First-principles data

HSE06 on r²SCAN geometries gives an ordered alloy with boron at a site fraction x = 1/8 on the silicon sublattice of elemental silicon [Fd-3m] (neutral Si₇B supercell, space group P-43m, (111)[11-2] shear, all other stress components relaxed) (remark: not checked against measurements; a rough estimate, from a coarse k-mesh; earlier instabilities weren't tested) an ideal shear strength (estimated at r2SCAN's peak strain) of 9.26 GPa. RPBE predicts that RuAl [Pm-3m] (in shear on (123) along [11-1], other stresses relaxed) (remark: the same calculation in r2SCAN missed its lab check; in r2SCAN an instability sets in before the peak) has an ideal shear strength (first peak of the true stress) of 17.7 GPa. HSE06 on r²SCAN geometries predicts that gallium(III) nitride [P6₃mc] (wurtzite, (0001)[2-1-10] shear, all other stress components relaxed) (remark: the same calculation in r2SCAN missed its lab check) has an ideal shear strength (estimated at r2SCAN's peak strain) of 20.0 GPa. GGA-PBEsol predicts that copper [Fm-3m] (sheared along [100] on (001), cell otherwise free to relax) (remark: the same calculation in r2SCAN missed its lab check) has an ideal shear strength (first peak of the true stress) of 7.12 GPa.